DFT results

At the SevenNet-0 (machine-learned potential) level, the O(i)^{0} defect in ordered Sc0.2In0.4Ga0.4N (space group R3m) (30-atom host supercell, chemical potentials taken from the elemental phases) shows a formation energy of 0.3 eV.